First-principles data

## CaAl2Si2O8 (space group P21)
r2SCAN results
largest shear thickness coupling k2: 2.0 %
largest clamped film e31f: 0.34 C/m²
largest harvesting figure: 1.9 GPa

## KIO3 (space group R3c)
r2SCAN results
largest shear thickness coupling k2: 20.3 %
largest clamped film e31f: 0.58 C/m²
largest harvesting figure: 2.2 GPa

## Ag1 In1 Mn2 Se4 (space group I-42m)
r2SCAN+rVV10 and HSE06 results
largest shear thickness coupling k2: 2.3 %
largest clamped film e31f: 0.21 C/m²
largest harvesting figure: 0.57 GPa

## WMo3Se4S4 (space group P3m1)
r2SCAN+rVV10 and r2SCAN results
largest shear thickness coupling k2: 0.0 %
largest clamped film e31f: 0.05 C/m²
largest harvesting figure: 0.02 GPa

## Ce1 Hf3 O8 (space group P1)
r2SCAN results
largest shear thickness coupling k2: 4.6 %
largest clamped film e31f: 2.10 C/m²
largest harvesting figure: 17.9 GPa

## Ca3 Ga3 O14 Si2 Ta1 (space group P321)
r2SCAN results
largest shear thickness coupling k2: 6.0 %
largest clamped film e31f: 1.41 C/m²
largest harvesting figure: 10.9 GPa

## Bi3 Cr4 O12 Y1 (space group Pm)
r2SCAN+U and HSE06 results
largest shear thickness coupling k2: 1.2 %
largest clamped film e31f: 0.93 C/m²
largest harvesting figure: 1.9 GPa

## Ca2 N3 Ta1 (space group Cmc2_1)
r2SCAN results
largest shear thickness coupling k2: 28.2 %
largest clamped film e31f: 1.91 C/m²
largest harvesting figure: 25.2 GPa